Computed values

| Compound | System | Theory | Remark | Result |
|---|---|---|---|---|
| an isolated pair of neutral Pt and Pb atoms | lowest electronic state found, spin-unrestricted | scalar-relativistic r2SCAN | - | net number of unpaired electrons at 1.8 Å 0.00; net number of unpaired electrons at 2 Å 0.00; net number of unpaired electrons at 2.2 Å 0.00 |
| isolated neutral He–Mn diatomic system | lowest electronic state found, spin-unrestricted | scalar-relativistic CCSD(T) | unlike r2SCAN's | net number of unpaired electrons at 0.35 Å 3 |
| isolated neutral Si–Cu diatomic system | lowest electronic state found, spin-unrestricted | scalar-relativistic r2SCAN | - | net number of unpaired electrons at 1.1 Å 3; net number of unpaired electrons at 1.2 Å 3; net number of unpaired electrons at 1.3 Å 3; net number of unpaired electrons at 1.4 Å 3; net number of unpaired electrons at 1.5 Å 1; net number of unpaired electrons at 1.6 Å 1 |
| isolated neutral Cs–Bi diatomic system | lowest electronic state found, spin-unrestricted | scalar-relativistic r2SCAN | - | net number of unpaired electrons at 1.6 Å 0.00; net number of unpaired electrons at 1.8 Å 0.00; net number of unpaired electrons at 2 Å 0.00; net number of unpaired electrons at 2.2 Å 0.00; net number of unpaired electrons at 2.4 Å 0.00; net number of unpaired electrons at 2.6 Å 0.00 |
| isolated neutral Si–Sc diatomic system | lowest electronic state found, spin-unrestricted | scalar-relativistic ωB97M-V | unlike r2SCAN's | net number of unpaired electrons at 2.2 Å 3 |
| isolated neutral Be–Sr diatomic system | lowest electronic state found, spin-unrestricted | scalar-relativistic ωB97M-V | unlike r2SCAN's | net number of unpaired electrons at 0.25 Å 0.00; net number of unpaired electrons at 0.3 Å 2; net number of unpaired electrons at 2.6 Å 0.00 |
| an isolated pair of neutral S and Kr atoms | lowest electronic state found, spin-unrestricted | scalar-relativistic CCSD(T) | unlike r2SCAN's | net number of unpaired electrons at 2.4 Å 0.00 |
| isolated neutral N–Cu diatomic system | lowest electronic state found, spin-unrestricted | scalar-relativistic LDA | unlike r2SCAN's | net number of unpaired electrons at 0.4 Å 0.00 |
| isolated neutral Si–Sn diatomic system | lowest electronic state found, spin-unrestricted | scalar-relativistic LDA | unlike r2SCAN's | net number of unpaired electrons at 0.5 Å 0.00 |
| an isolated pair of neutral Co and Sb atoms | lowest electronic state found, spin-unrestricted | scalar-relativistic CCSD(T) | unlike r2SCAN's | net number of unpaired electrons at 1.4 Å 0.00; net number of unpaired electrons at 1.6 Å 0.00; net number of unpaired electrons at 1.8 Å 0.00; net number of unpaired electrons at 2.2 Å 2 |
| isolated neutral P–Co diatomic system | lowest electronic state found, spin-unrestricted | scalar-relativistic r2SCAN | - | net number of unpaired electrons at 1.1 Å 2; net number of unpaired electrons at 1.2 Å 2; net number of unpaired electrons at 1.3 Å 0.00; net number of unpaired electrons at 1.4 Å 0.00; net number of unpaired electrons at 1.5 Å 0.00; net number of unpaired electrons at 1.6 Å 2 |
| isolated neutral Be–Lu diatomic system | lowest electronic state found, spin-unrestricted | scalar-relativistic ωB97M-V | unlike r2SCAN's | net number of unpaired electrons at 0.3 Å 1; net number of unpaired electrons at 0.35 Å 1; net number of unpaired electrons at 2.2 Å 1 |
| isolated neutral F–Xe diatomic system | lowest electronic state found, spin-unrestricted | scalar-relativistic r2SCAN | - | net number of unpaired electrons at 0.2 Å 3; net number of unpaired electrons at 0.25 Å 3; net number of unpaired electrons at 0.3 Å 1; net number of unpaired electrons at 0.35 Å 1; net number of unpaired electrons at 0.4 Å 1; net number of unpaired electrons at 0.45 Å 1 |
| isolated neutral N–Cs diatomic system | lowest electronic state found, spin-unrestricted | scalar-relativistic r2SCAN | - | net number of unpaired electrons at 2 Å 2; net number of unpaired electrons at 2.2 Å 2 |
| isolated neutral Ne–Cr diatomic system | lowest electronic state found, spin-unrestricted | scalar-relativistic LDA | unlike r2SCAN's | net number of unpaired electrons at 1.6 Å 4 |
| an isolated pair of neutral Li and Cu atoms | lowest electronic state found, spin-unrestricted | scalar-relativistic r2SCAN | - | net number of unpaired electrons at 0.07 Å 2; net number of unpaired electrons at 0.1 Å 2; net number of unpaired electrons at 0.125 Å 2; net number of unpaired electrons at 0.15 Å 2; net number of unpaired electrons at 0.2 Å 2; net number of unpaired electrons at 0.25 Å 2 |
| isolated neutral Mo–Cs diatomic system | lowest electronic state found, spin-unrestricted | scalar-relativistic r2SCAN | - | net number of unpaired electrons at 0.8 Å 1; net number of unpaired electrons at 0.9 Å 1; net number of unpaired electrons at 1 Å 1; net number of unpaired electrons at 1.1 Å 1; net number of unpaired electrons at 1.2 Å 3; net number of unpaired electrons at 1.3 Å 3 |
| an isolated pair of neutral He and O atoms | lowest electronic state found, spin-unrestricted | scalar-relativistic LDA | unlike r2SCAN's | net number of unpaired electrons at 1.3 Å 0.00 |
| isolated neutral I–Xe diatomic system | lowest electronic state found, spin-unrestricted | scalar-relativistic r2SCAN | - | net number of unpaired electrons at 1.6 Å 1; net number of unpaired electrons at 1.8 Å 1; net number of unpaired electrons at 2 Å 1; net number of unpaired electrons at 2.2 Å 1; net number of unpaired electrons at 2.4 Å 1; net number of unpaired electrons at 2.6 Å 1 |
| isolated neutral Kr–Bi diatomic system | lowest electronic state found, spin-unrestricted | scalar-relativistic r2SCAN | - | net number of unpaired electrons at 3.75 Å 3 |
| an isolated pair of neutral Rb and Nb atoms | lowest electronic state found, spin-unrestricted | scalar-relativistic r2SCAN | - | net number of unpaired electrons at 2.2 Å 6; net number of unpaired electrons at 2.4 Å 6; net number of unpaired electrons at 2.6 Å 6; net number of unpaired electrons at 2.8 Å 6 |
| isolated neutral Sb–Ir diatomic system | lowest electronic state found, spin-unrestricted | scalar-relativistic r2SCAN | - | net number of unpaired electrons at 0.4 Å 0.00; net number of unpaired electrons at 0.45 Å 0.00; net number of unpaired electrons at 0.5 Å 2; net number of unpaired electrons at 0.7 Å 2; net number of unpaired electrons at 0.8 Å 2; net number of unpaired electrons at 0.9 Å 2 |
| isolated neutral Ti–Hf diatomic system | lowest electronic state found, spin-unrestricted | scalar-relativistic ωB97M-V | unlike r2SCAN's | net number of unpaired electrons at 1.3 Å 2; net number of unpaired electrons at 1.4 Å 2; net number of unpaired electrons at 1.5 Å 2; net number of unpaired electrons at 1.6 Å 2 |
| isolated neutral Cl–Sc diatomic system | lowest electronic state found, spin-unrestricted | scalar-relativistic r2SCAN | spin-contaminated, so the true ground state's may differ | net number of unpaired electrons at 0.15 Å 0.00; net number of unpaired electrons at 0.2 Å 0.00; net number of unpaired electrons at 0.7 Å 0.00; net number of unpaired electrons at 1.1 Å 2 |